Calculated properties

Compound & Case & Method & Remark & ¹⁷O quadrupole coupling constant (C_Q) [MHz] & Asymmetry parameter of the nuclear quadrupole interaction \\
\hline
a-InGaZnO₄ model prepared by cooling at 3 K/ps & O atom (neighbours In at 2.19 Å (which has 4 O), In at 2.20 Å (5 O), In at 2.22 Å (5 O), In at 2.30 Å (6 O); 2.65 Å from the defect) at an O vacancy holding one H (charge +1; as H on metal; the missing O was bonded to 2 In and 1 Zn; nearest metals Zn at 1.8 Å, In at 2.1 Å, In at 2.1 Å, Ga at 3.3 Å and Zn at 3.5 Å) & r²SCAN & such values missed their lab check; a learned potential made the glass & 3.25 & 0.38 \\